At the RPBE level, lithium at the Σ3 (111)[1-10] symmetric tilt grain boundary in fcc copper (solute coverage of one atom per 0.66 nm²) (remark: the same calculation in r2SCAN missed its lab check) shows a segregation energy from a substitutional site in bulk Cu (negative if bound) (most stable site) of -0.01 eV.

At the RPBE level, Be segregant at the N-terminated Cu(111)/TiN(111) coincidence interface (one solute atom per 0.66 nm², with TiN strained -2.4% and -2.4% to fit a 4:3 surface-cell match at 30° rotation) (remark: not checked against measurements; an idealized interface, with no sites tried inside the TiN) shows a segregation energy from a substitutional site in bulk Cu (negative if bound) (most stable site) of -1.05 eV.